Calculated properties

According to BEEF-vdW, Mn8CN (space group Fm-3m) (remark: doubtful) has an energy of mixing from Mn4N and Mn4C in the Pm-3m structure of -2.927 meV/atom.